DFT results

According to PBE, zinc-blende GaN [F-43m] (+0.75% biaxial strain in the (001) plane) has an energy relative to the unstrained cell of 1.011 meV/atom and a mean in-plane stress, positive in tension of 1.818 GPa.
According to SevenNet-0 (machine-learned potential), AgCrF<sub>6</sub>Rb<sub>2</sub> [Fm-3m] (-3% uniaxial strain along [110]) has an energy relative to the unstrained cell of 1.672 meV/atom and a uniaxial stress, positive in tension of -1.034 GPa.
At the PBEsol level, a two-dimensional (2D) nanosheet of GeSe (germanium selenide) (+2.25% uniaxial strain along a shortest lattice vector, other dimensions held) shows an energy relative to the unstrained cell of 3.226 meV/atom and a uniaxial stress, positive in tension of 1.204 N/m.
According to PET-OMat-S (machine-learned potential), CrN (chromium nitride) [I4/mmm] (+0.75% shear strain between [110] and [001]) has an energy relative to the unstrained cell of 0.137 meV/atom and a shear stress of 0.756 GPa.
According to PET-OMAD-S (machine-learned potential), Al<sub>2</sub>C<sub>4</sub>Nb<sub>3</sub>Ti<sub>3</sub> [P3m1] (+1.5% biaxial strain in the (0001) plane) has an energy relative to the unstrained cell of 5.705 meV/atom and a mean in-plane stress, positive in tension of 4.651 GPa.
At the PET-OMat-S (machine-learned potential) level, BiCuOSe [P4/nmm] (-3% biaxial strain in the (110) plane) shows an energy relative to the unstrained cell of 13.05 meV/atom and a mean in-plane stress, positive in tension of -4.157 GPa.
According to MEAM (force field), Co<sub>7</sub>Pd<sub>3</sub> [P3m1] (+0.5% uniaxial strain along [1-100]) has an energy relative to the unstrained cell of 0.214 meV/atom and a uniaxial stress, positive in tension of 1.108 GPa.
According to PET-OMat-S (machine-learned potential), M'-type lutetium tantalate (+3% biaxial strain in the (001) plane) (remark: doubtful: this method may have relaxed the cell to another structure than the given one) has an energy relative to the unstrained cell of 17.67 meV/atom and a mean in-plane stress, positive in tension of 7.277 GPa.
According to GFN1-xTB (tight binding), HfTi7N8 [P2/m] (-0.5% biaxial strain in the (100) plane) has an energy relative to the unstrained cell of 0.359 meV/atom and a mean in-plane stress, positive in tension of -2.026 GPa.
At the PET-OMAD-S (machine-learned potential) level, orthorhombic nickel germanide [Pnma] (+1.6% biaxial strain in the (001) plane, other dimensions held) shows an energy relative to the unstrained cell of 7.062 meV/atom and a mean in-plane stress, positive in tension of 5.180 GPa.
According to MACE-MPA-0 (machine-learned potential), CuMnSb [I-4m2] (+2% biaxial strain in the (001) plane, other dimensions held) has an energy relative to the unstrained cell of 6.142 meV/atom and a mean in-plane stress, positive in tension of 2.493 GPa.
At the SCAN level, antifluorite sodium telluride (+1.6% uniaxial strain along [111]) (remark: doubtful: the cell may not be fully relaxed) shows an energy relative to the unstrained cell of 1.474 meV/atom and a uniaxial stress, positive in tension of 0.636 GPa.
At the MACE-MPA-0 (machine-learned potential) level, AlSb [F-43m] (+1% uniaxial strain along [111], other dimensions held) shows an energy relative to the unstrained cell of 0.887 meV/atom and a uniaxial stress, positive in tension of 0.944 GPa.
At the LDA level, Pb<sub>3</sub>S<sub>2</sub>Te [I4/mmm] (-1% uniaxial strain along [001]) shows an energy relative to the unstrained cell of 1.341 meV/atom and a uniaxial stress, positive in tension of -1.546 GPa.
At the PET-OMat-S (machine-learned potential) level, Nb2CN [P4/mmm] (+1.5% uniaxial strain along [100]) shows an energy relative to the unstrained cell of 2.100 meV/atom and a uniaxial stress, positive in tension of 4.026 GPa.
According to EAM (force field), MoW<sub>2</sub> [Cmme] (+3.6% biaxial strain in the (001) plane, other dimensions held) has an energy relative to the unstrained cell of 78.55 meV/atom and a mean in-plane stress, positive in tension of 20.11 GPa.
At the MACE-MPA-0 (machine-learned potential) level, antifluorite sodium selenide [Fm-3m] (+2% uniaxial strain along [001]) shows an energy relative to the unstrained cell of 1.314 meV/atom and a uniaxial stress, positive in tension of 0.787 GPa.
According to PBE, calcite-type ScBO3 [R-3c] (-2% biaxial strain in the (11-20) plane) has an energy relative to the unstrained cell of 7.904 meV/atom and a mean in-plane stress, positive in tension of -6.030 GPa.
According to SevenNet-0 (machine-learned potential), Cd<sub>2</sub>MgO<sub>6</sub>Zn<sub>3</sub> [C222] (+3% shear strain between [100] and [010]) has an energy relative to the unstrained cell of 2.039 meV/atom and a shear stress of 1.577 GPa.
According to LDA, 2H-SSeW (+4.5% shear strain between [1-100] and [11-20]) has an energy relative to the unstrained cell of 10.88 meV/atom and a shear stress of 4.232 GPa.
At the PET-OMAD-S (machine-learned potential) level, ordered Ge<sub>0.5</sub>Si<sub>0.5</sub>O<sub>2</sub> [P2<sub>1</sub>2<sub>1</sub>2] (-1.2% biaxial strain in the (100) plane) shows an energy relative to the unstrained cell of 4.182 meV/atom and a mean in-plane stress, positive in tension of -6.718 GPa.
According to PET-OMat-S (machine-learned potential), PbSe<sub>2</sub>Sn [R-3m] (+3.6% uniaxial strain along [11-20]) has an energy relative to the unstrained cell of 4.704 meV/atom and a uniaxial stress, positive in tension of 1.491 GPa.
At the MACE-MPA-0 (machine-learned potential) level, NbO<sub>8</sub>Ti<sub>2</sub>Zr [C222] (+2.4% biaxial strain in the (010) plane) shows an energy relative to the unstrained cell of 9.193 meV/atom and a mean in-plane stress, positive in tension of 4.616 GPa.
At the PBE level, AlN<sub>6</sub>Sc<sub>5</sub> [C2/m] (+0.5% uniaxial strain along [100]) shows an energy relative to the unstrained cell of 0.303 meV/atom and a uniaxial stress, positive in tension of 1.970 GPa.